compound; symmetry; system; method; remark; result
the aqueous oxidation of the Si-P bond of SiH2(OH)-PH2 (a cluster model of phosphorus-doped silicon) by H2O2; -; 3 further explicit waters, etchant at 1 mol/L, multistep oxidation; r²SCAN-D4/SMD//B3LYP-D4; this method missed its lab check; "Gibbs energy of the reactant complex relative to the separated reactants (25 °C) 19.8 kJ/mol; Gibbs energy of the first intermediate relative to the separated reactants (adduct, 25 °C) 60.9 kJ/mol; Gibbs energy of the second transition state relative to the separated reactants (H transfer, 25 °C) 69.3 kJ/mol; Gibbs energy of the second intermediate relative to the separated reactants (adduct, 25 °C) 42.1 kJ/mol; Gibbs energy of the third transition state relative to the separated reactants (P-O forms, Si-P breaks, O-O breaks and 2 H transfers, 25 °C) 52.8 kJ/mol; Gibbs energy of the product complex relative to the separated reactants (25 °C) -404.2 kJ/mol"
OH-terminated amorphous Al2O3 (7.2 OH nm⁻²); -; "surface Al atom (bonded to 4 O, and to F of the adsorbate; 1.5 Å below the adsorbate-free surface's top heavy atom) beside reacted ClF3 (split into ClFO (with O from the slab, with no bond to the surface) and 2 × F (on Al)), adsorbate coverage of 0.90 per nm²"; r²SCAN on r²SCAN+rVV10 geometries; "one small patch, and a learned potential made the glass; the surface is metastable, as it has a lower form; other products may be lower"; "Bader charge of Al (ground state) 2.50 e; Bader charge of Al (with the core hole, counting its charge) 2.98 e"
Hf(NEtMe)4 adsorbed on 4H-SiC(0001), with one OH on each top Si atom; -; non-dissociative adsorption, θ = 0.56 nm⁻²; r²SCAN+rVV10; an idealized termination; "shortest nonbonded distance from adsorbate H to surface O 2.41 Å; largest change in Hf-N bond length on adsorption 0.054 Å"
W(110) with 3.5 Br per nm² on its terrace; -; etch step *WBr3 + *Br → WBr4(g) (the W is an adatom, and takes Br from the terrace), 1.13 nm² cell; rev-vdW-DF2//r²SCAN+rVV10; "not checked against measurements; its electronic state is in doubt; the initial surface has a lower form; the open-shell product is less sure"; reaction energy (to the separated products) 6.10 eV
interstitial N at the coincidence interface of Al3Sc(111) with Ta-terminated WC-type TaN(0001); -; one solute per 0.87 nm² of interface, lattice-matched at 1:4 surface cells with a 0° twist, mismatch strain of -1.6% and -1.6% taken up by TaN; DFT (r2SCAN); "not checked against measurements; an idealized interface, with no sites tried inside the TaN; the host has moments that may be an artifact; the conductor would break within itself first"; free-surface segregation energy from an interstitial site in bulk Al3Sc (negative if bound) (solute on the Al3Sc fracture surface) -0.72 eV
conversion of adsorbed CH3CH and adsorbed oxygen into adsorbed CH3C and adsorbed OH on Mo(321); -; -; rev-vdW-DF2; this method missed its lab check; activation barrier from the separately adsorbed reactants 0.98 eV
diffusion of subsurface O toward the Ni/Si-terminated NiSi(111) surface; -; axes b < a < c, the most weakly bound atom of an adsorbed layer of 10.4 O atoms/nm² (8 per cell), with the others left on the surface, from its most stable site up to 2.15 Å deep to that on the surface; BEEF-vdW + harmonic transition-state theory on rescaled rev-vdW-DF2 geometries and vibrations; "not checked against measurements; the layer reconstructs the surface, and other reconstructions may be lower; metastable, as a structure with another adatom moved lies lower; the saddle leads to a state with another adatom moved"; "log10 of the rate constant in s⁻¹ (200 °C) 6.1; log10 of the rate constant in s⁻¹ (300 °C) 7.3; log10 of the rate constant in s⁻¹ (400 °C) 8.1"
tetragonal CaNi2P2; No. 139; -; DFT (r2SCAN); not checked against measurements; "share of the projected density of states at the Fermi level (Ca p orbitals) 1 %; share of the projected density of states at the Fermi level (Ca d orbitals) 6 %; share of the projected density of states at the Fermi level (Ni s orbitals) 2 %; share of the projected density of states at the Fermi level (Ni p orbitals) 4 %; share of the projected density of states at the Fermi level (Ni d orbitals) 54 %; share of the projected density of states at the Fermi level (P s orbitals) 3 %"
tetragonal hafnium oxide; No. 137; La atom occupying a Hf lattice site (La_Hf); hybrid DFT (HSE06); this charge state isn't settled; "distance from the La atom to its nearest neighbour, O (charge +1) 2.31 Å; displacement of the La atom from the lattice site (charge +1) 0.05 Å; distance from the La atom to its nearest neighbour, O (charge -1) 2.33 Å; displacement of the La atom from the lattice site (charge -1) 0.02 Å; distance from the La atom to its nearest neighbour, O (charge -2) 2.35 Å; displacement of the La atom from the lattice site (charge -2) 0.07 Å"
reaction Rh(CH3C(O)CHC(CH2)O)(acac)2* → Rh(acac)2* + CH3C(O)CHC(CH2)O* on Rh(111) precovered with 15.9 Si per nm²; -; 1.57 nm² cell, acac: acetylacetonate; harmonic transition-state theory on RPBE//rev-vdW-DF2; "the saddle has no imaginary mode on a rigid slab; the saddle is mainly another motion than the bond's breaking"; "log10 of the forward rate constant in s⁻¹ (200 °C) 11.8; log10 of the forward rate constant in s⁻¹ (300 °C) 11.9; log10 of the forward rate constant in s⁻¹ (400 °C) 12.0; log10 of the backward rate constant in s⁻¹ (300 °C, per site at unit coverages) -5.6"
CoAl; Pm-3m; slip by [001] on (100); DFT (r2SCAN); -; slip vector length 2.823 Å
zinc-blende AlP; F-43m; Si on P's site, charge -1, no free-carrier scattering, 1e20 defects/cm³; r²SCAN + T-matrix and Boltzmann transport; "this method missed its lab check on dopants that give free carriers; the defect's scattering is probably a little low; the change in the bonds probably reaches beyond the atoms calculated"; "lattice thermal conductivity at 200 K 151 W/(m K); lattice thermal conductivity at 400 K 64.9 W/(m K); lattice thermal conductivity at 600 K 40.7 W/(m K)"
isolated neutral La–Tl diatomic system; -; lowest state found, impact parameter b = 0, vs. Ecm; scalar-relativistic PBE0; not checked against measurements; "distance of closest approach (at 300 eV) 1.047 Å; distance of closest approach (at 1000 eV) 0.788 Å; distance of closest approach (at 3000 eV) 0.580 Å"
c-CeO2(110) (fluorite, Fm-3m, free-standing slab, 8 cation layers); -; after adsorption of 4 H2O per 42 Å² on each of the two surfaces; one-shot HSE06 on r²SCAN+rVV10 orbitals and geometries; "this method missed its lab check; sensitive to the arrangement of H; the k-mesh can miss a band edge"; ionisation energy (from the bulk band edge, mean of both faces) 7.21 eV
H-passivated Si0.5Ge0.5(001)-(2×1) strained to the Si lattice constant (−2.0%); -; "reaction PH3(g) + H* → PH2* + H2(g) (exchange with a surface group; the two bonds swap partners) at a surface Si atom, 2.36 nm² surface cell"; r²SCAN+rVV10; one random arrangement of the alloy; "zero-point correction to the activation barrier (from the adsorbed state) -0.09 eV; zero-point correction to the transition-state energy (relative to the separated reactants) -0.05 eV; zero-point correction to the adsorption energy before reaction 0.05 eV; zero-point correction to the reaction energy (from the separated reactants to the separated products) -0.10 eV"
interstitial hydrogen in amorphous gallium zinc oxide (Ga:Zn = 1:5); -; charge 0, H coordinated by 2 Zn (1.82 Å, 1.84 Å), nearest-neighbour O of H at 2.49 Å; DFT (r2SCAN); a learned potential made the glass; Bader charge of H -0.23 e
the gas-phase ligand exchange BCl3 + SiH(CH3)3 → BHCl2 + SiCl(CH3)3; -; -; PW6B95-D3(BJ)//ωB97X-D3(BJ); not checked against measurements; activation enthalpy at 298 K (from separated reactants, singlet path) 55.3 kJ/mol
O-site N dopant in low-density a-InGaZnO4 (5.53 g/cc); -; nearest neighbors of the original O atom: Ga (1.86 Å), Zn (1.94 Å), In (2.32 Å), In (2.40 Å); HISS; "a learned potential made the glass; not checked against measurements, and a related check on crystals missed; a single hole may be bound too weakly; one site in one model"; effective correlation energy U 0.31 eV
pristine Cu(111); -; "band of the skeletal bend at CH bonded to two C (mixed with the skeletal bend at CH bonded to two C and Cu; the 4th highest in wavenumber of 5 such; one mode per cell) at the reacting site after the step aniline → NHPh* + H* (aniline dissociates at a bond to H), cell area 0.9 nm²"; rev-vdW-DF2; "such values missed their lab check in r2SCAN+rVV10; the product may have lower forms"; harmonic wavenumber 607 cm-1
aqueous cleavage of the B-O bond of B(OH)2-OSi(OH)3 (a cluster model of borosilicate glass) by water (helped by NH4⁺); -; extra explicit waters: 3, etchant: 1 M, mechanism: associative; r²SCAN-D4/SMD//B3LYP-D4; this method missed its lab check; "Gibbs energy barrier at 25 °C (largest rise from the reactants or any minimum reached first) 51.6 kJ/mol; log10 of the Eyring rate per bond in s⁻¹ (25 °C, 1 mol/L of etchant) 3.7"
H-covered Si(100)-p(2×1) with all dimers doubly occupied (one H per dimer Si); -; "C atom (in C5H9O2; bonded to H, O and 2 C) of reacted acetylacetone (enol) (turned into C5H9O2 (with H from the slab, on Si)), adsorbate coverage of 0.85 per nm²"; r²SCAN on r²SCAN+rVV10 geometries; other products may be lower; "Bader charge of C (ground state) 0.46 e; Bader charge of C (with the core hole, counting its charge) -0.60 e; adsorbate's gain of Bader electrons with the core hole (which overstates the charge transfer) 0.17"
interstitial Na in Si-rich a-SiN:H (13 at.% H); -; cell average, taking the minimum-energy configuration from each cell; DFT (r2SCAN); "not checked against measurements; the glass is a bond-switching model; charge or spin leaves the guest in some cells"; transition level above valence band (+1/0) 1.88 eV
reaction Ru(cod)(CO)3(g) + 2 chd(g) → Ru(s) + 10/3 C6H6(g) + 3 CO(g) + 4 H2(g); -; chd: 1,3-cyclohexadiene, cod: 1,5-cyclooctadiene; optB88-vdW//rev-vdW-DF2; this method missed its lab check, putting depositions too far uphill; "electronic reaction energy 2.28 eV; reaction free energy with each gas at 1 bar (200 °C) -3.43 eV; reaction free energy with each gas at 1 bar (300 °C) -4.41 eV; reaction free energy with each gas at 1 bar (400 °C) -5.38 eV"
extra Al atom in PSG with P:Si = 1:8; -; charge state 0, averaged over cells; DFT (r2SCAN); "the glass is a bond-switching model; charge or spin leaves the guest in some cells"; "Bader charge of Al (at the start of migration) 2.59 e; net spin moment (at the start of migration) 1 μB; distance from Al to its nearest atom (at the start of migration) 1.70 Å; strain energy of the glass (at the start of migration) 10.48 eV"
clean GaN(11-20) slab; -; "reaction SiH2Cl2(g) → SiH2Cl* + Cl* (dissociative adsorption; SiH2Cl goes to the N atom and Cl to the Ga atom) at two bonded surface atoms (bare Ga and bare N), 1.14 nm² supercell"; r²SCAN+rVV10; "this method missed its lab check on barriers; no saddle was found; the barrier from the intact adsorbed state is unknown"; activation barrier (from the start of the path) 0.00 eV
cyclo[C(CHCH3)CHCHCHCH] adsorbate on the Al-terminated (100) surface of RuAl; -; -; detailed balance with unit sticking on rev-vdW-DF2; this method missed its lab check on binding energies; "log10 of the desorption rate constant in s⁻¹ (200 °C) -9.2; log10 of the desorption rate constant in s⁻¹ (300 °C) -4.4; log10 of the desorption rate constant in s⁻¹ (400 °C) -1.0"
monoclinic zirconia; -; C–Mg defect pair (C_O–Mg_Zr), q = +2, 3-fold coordinated O site, host O–Zr bond lengths 2.05–2.16 Å; DFT (r2SCAN); such values missed their lab check; "initial-state O 1s binding-energy shift from the perfect crystal (one atom 3.2 Å from the defect's centre, the higher in value of 2 sorts there) 0.56 eV; initial-state O 1s binding-energy shift from the perfect crystal (one atom 3.3 Å from the defect's centre) 0.03 eV; initial-state O 1s binding-energy shift from the perfect crystal (one atom 3.5 Å from the defect's centre, the 3rd highest in value of 3 sorts there) 0.29 eV; initial-state O 1s binding-energy shift from the perfect crystal (one atom 3.5 Å from the defect's centre, the 2nd highest in value of 3 sorts there) 0.37 eV; initial-state O 1s binding-energy shift from the perfect crystal (one atom 3.5 Å from the defect's centre, the highest in value of 3 sorts there) 0.46 eV; initial-state O 1s binding-energy shift from the perfect crystal (one atom 4.0 Å from the defect's centre) 0.61 eV"
wurtzite Al0.67Sc0.33N with Hf on 6.25% of the cation sites and compensating vacancies on 2.08% of the cation sites; -; stress-free, one quasi-random Al28Sc16Hf3N48 cell; DFT-PBEsol; -; longitudinal sound speed along c at open circuit 7.56 km/s
CH3NH2* → CH3NH* + H* on the Si-terminated (10-11) surface of hexagonal MoSi2; -; -; RPBE//rev-vdW-DF2; -; "activation barrier from the adsorbed reactant 1.00 eV; energy of the transition state relative to the gas-phase reactant 0.36 eV"
HfSiO4; I41/amd; B on Si's site, charge 0, spin 1/2, about Cs symmetry, nucleus: Si with 4 O at 1.62 to 1.63 Å, 3.2 Å from the atom with the most spin; hybrid DFT (HSE06); the isotropic part lacks core polarization; "principal ²⁹Si hyperfine value (smallest in size) 0.12 MHz; principal ²⁹Si hyperfine value (middle in size) 1.16 MHz; principal ²⁹Si hyperfine value (largest in size) 1.29 MHz"
polar dissociation of an isolated GaFI molecule to GaI⁺ and F⁻ by electron impact; -; -; B2GP-PLYP-D3(BJ)//ωB97X-D3(BJ); not checked against measurements; thermochemical threshold energy at 0 K 8.94 eV
4H-SiC (0001) surface with all dangling bonds capped by H; -; neutral B atom on C's site, 0.98 nm² surface cell; r²SCAN+rVV10; -; "mean length of the B atom's bonds to the host (in the second atomic layer) 1.97 Å; mean length of the B atom's bonds to the host (in the fourth atomic layer) 1.95 Å; mean length of the B atom's bonds to the host (in the sixth atomic layer) 1.94 Å"